Calculated properties

N/Ti-terminated TiN(100) with adsorbed Ti(HCl)(NH2)Cl was studied in rev-vdW-DF2, where its d(Ti–N) in the adsorbate equals 2.03 angstrom and its d_max(N-H) within the adsorbate equals 1.03 angstrom.